DFT results

With rVV10, we obtain for the (001) surface plane of Pt2Ni in I4/mmm (t_film = 11.0 Å) a magnetization M of 0.57 μB/atom. Calculations on RuRh2CoAl4 in C2/m with PBEsol yield a calculated band gap of 0.00 eV. Calculations on Mn2CoNi in I-4m2 with HSE06 yield a magnetization M of 2.52 μB/atom. With r2SCAN+rVV10, we obtain for SiTe (silicon monotelluride) in P-3m1 an a of 3.858 Å and a c-axis lattice parameter of 23.96 Å. Calculations on the (11-20) surface plane of Fe3CoNi3 in R3m (t_film = 6.2 Å) with r2SCAN yield an E_surf of 2.31 J/m^2. Calculations on a sheet of PbMnBr4 in P2/m (1 layer) with HLE16 yield a maximum spin magnetic moment on a single atom of 4.653 Bohr magnetons. With PBEsol, we obtain for K4H4Se2Mo5O23 in C2 a calculated largest gap near E_F of 2.885 eV and a calculated E_LUMO − E_HOMO of 2.885 eV. With MACE-MPA-0 (machine-learned potential), we obtain for half-Heusler lithium magnesium nitride a volume of 10.6 Å³/atom. With r2SCAN, we obtain for a potassium substitutional on barium (K_Ba) (8-fold site) in Ba3Sn2O7 in P2/m (1/6 substitution) a total magnetic moment per cell of 1 Bohr magnetons and a maximum spin magnetic moment on a single atom of 0.279 Bohr magnetons. Calculations on Pb substituting for Zn in chalcopyrite ZnSiP2 in I-42d (1 in 8) with TASK yield a maximum spin magnetic moment on a single atom of 0.004 Bohr magnetons. Calculations on the (10-10) surface plane of CaAuAl in P-62m (t_film = 12.3 Å) with PBEsol yield an E_surf of 1.00 J/m^2. With PBEsol, we obtain for LaFe2AsN in Cmcm a formation energy of -0.82 eV/atom.